Calculated properties

L12 TiNi3 [Pm-3m] / HSE12s (remark: doubtful: the average over energy may be far from the value at the Fermi level itself, and can even change the other way) / density of electronic states g(E) within roughly 0.2 eV on either side of the Fermi level: 0.327 states/eV per atom